Simulation summary

bare Mo(110) versus amorphous SiO2 with 4.1 OH per nm², initial uptake of Mo(CO)6 after the inhibitor trimethoxy(phenyl)silane (100 Pa; a layer with a one-molecule gap in each cell wherever it stays), precursor at 10 Pa by transition-state theory on r2SCAN+rVV10 (no better than guessing on published processes) (remark: this method missed its lab check on sticking probabilities; first steps on ideal surfaces, not a film's selectivity; one patch of a glass that a learned potential made; the slab has a lower form; this approach missed its lab check on selectivity; uptake on Mo(110) may be too high) → log10 of the uptake rate on Mo(110) over that on SiO2 (150 °C) 9.9, log10 of the uptake rate on Mo(110) over that on SiO2 (250 °C) 8.8, log10 of the uptake rate on Mo(110) over that on SiO2 (350 °C) 8.1